4H-SiC in P63mc, Sc on Si's site next to vanadium (V, which isn't a vacancy) on Si's site, on the quasi-cubic site of Si and the quasi-cubic site of Si, net spin 1 μB at charge -1 and 2 μB at charge -2
functional: HSE06
remark: the pair isn't bound at some charges
transition level above valence band (-1/-2): 2.70 eV
transition level below conduction band (-1/-2): 0.44 eV

ZnO (zinc oxide), complex of a sulfur-on-oxygen substitution and a copper-on-zinc substitution, charge 0, spin 1/2, about Cs symmetry, nucleus: O with 4 Zn at 1.96 to 1.98 Å, 5.33 Å from the atom with the most spin, mean of 2 alike
functional: HSE06
principal ¹⁷O hyperfine value (smallest in size): -2.05 MHz
principal ¹⁷O hyperfine value (middle in size): -2.07 MHz
principal ¹⁷O hyperfine value (largest in size): -4.13 MHz
core-polarization part of the isotropic ¹⁷O hyperfine coupling: 0.48 MHz